DFT results

When the F_Ni–O_Ni defect pair, with both F and O off-center, in nickel monoaluminide (#221) (CsCl-type structure, 108-site supercell, pair separation 2.39 Å (ideal site separation 4.05 Å), 2 shared host neighbours, F coordinated by 2 Al, O by 4 Al and 1 Ni) is calculated with r2SCAN meta-GGA, the minimum O-Al distance is 1.92 Å and the displacement of O from the ideal lattice site is 1.22 Å.
We ran r2SCAN meta-GGA on interstitial O at the Σ5 (310)[001] symmetric tilt grain boundary in θ-CuAl2 (2.2 solute atoms per nm²) (remark: may include another fault beside the boundary) and found that its shortest O–Al interatomic distance is 1.89 Å and its additional expansion perpendicular to the boundary plane vs. the clean boundary is 0.09 Å.